First-principles data

near-interfacial V_O defect containing 2 added F atoms, a-Al₂O₃ on a-SiO₂, depth in a-SiO₂ = 1.7 Å, relative to interface 1 by TASK (remark: one site in one model; includes a wider rearrangement of the stack; the same calculation in HSE06 missed its lab check) → (+1/0) charge transition level above the VBM of amorphous Al₂O₃ 0.09 eV